Crystal  Space group  Case  Method  Remark  Result
tetragonal Bi2PrO4I  #123  -  r2SCAN  -  density of states within about 0.2 eV of the Fermi level 0.288 states/eV per atom; spin polarisation near the Fermi level 94.30 %; largest spin moment on one atom 1.765 μB
hexagonal cobalt(II) telluride  #194  -  PBEsol  -  density of states within about 0.2 eV of the Fermi level 0.763 states/eV per atom; mean Fermi velocity 3.742 10⁵ m/s
rhombohedral Ti2SiN  #166  +2.25% (11-20) biaxial strain  TPSS  -  density of states within about 0.2 eV of the Fermi level 0.649 states/eV per atom; mean Fermi velocity 3.970 10⁵ m/s
monoclinic ReMoS4  #6  +0.5% axial strain in the [100] direction  PW91  -  density of states within about 0.2 eV of the Fermi level 0.521 states/eV per atom
Zn3In  Pm-3m  -  WC  -  density of states within about 0.2 eV of the Fermi level 0.299 states/eV per atom; mean Fermi velocity 15.61 10⁵ m/s
orthorhombic NbTiSi4  #22  -  PBE  -  density of states within about 0.2 eV of the Fermi level 0.257 states/eV per atom
Ag2NiSn  Pmmn  at 10 GPa  PBE  -  density of states within about 0.2 eV of the Fermi level 0.430 states/eV per atom
Mo3Sb2  R-3m  at 6 GPa  r2SCAN  -  density of states within about 0.2 eV of the Fermi level 0.662 states/eV per atom
trigonal AlIrPt  #156  -  PBEsol  -  density of states within about 0.2 eV of the Fermi level 0.361 states/eV per atom; mean Fermi velocity 7.111 10⁵ m/s; Drude plasma energy (mean over directions) 6.105 eV; Drude plasma energy (in the basal plane) 7.182 eV; Drude plasma energy (along c) 2.938 eV; resistivity times mean free path, ρλ (mean over directions) 10.18 10⁻¹⁶ Ω m²
GeTa4C4Sn  P3m1  +3.38% shear strain between [11-20] and [1-100]  PBEsol  -  density of states within about 0.2 eV of the Fermi level 0.319 states/eV per atom; energy relative to the unstrained cell 0.569 meV/atom; shear stress 0.298 GPa
orthorhombic MoCrN2  #25  -  PBEsol  -  density of states within about 0.2 eV of the Fermi level 0.608 states/eV per atom; mean Fermi velocity 3.610 10⁵ m/s
monoclinic Pb4GeSn3  #3  +2% axial strain in the [001] direction  LAK  -  density of states within about 0.2 eV of the Fermi level 0.143 states/eV per atom
NaFe2O3  P-3m1  +1.5% uniaxial strain along [1-100], other dimensions held  PBE  not the ground state; doubtful  density of states within about 0.2 eV of the Fermi level 0.353 states/eV per atom; spin polarisation near the Fermi level -98.18 %
hexagonal AlHf2Be2Sb  #187  -0.8% (0001) biaxial strain  LDA  -  density of states within about 0.2 eV of the Fermi level 0.150 states/eV per atom; energy relative to the unstrained cell 1.650 meV/atom; mean in-plane stress, positive in tension -2.098 GPa
monoclinic silicon carbide  #8  -  PBEsol  -  density of states within about 0.2 eV of the Fermi level 0.171 states/eV per atom
Ga3AlN2AsP  Cm  -  vdW-DF-cx  doubtful  density of states within about 0.2 eV of the Fermi level 0.083 states/eV per atom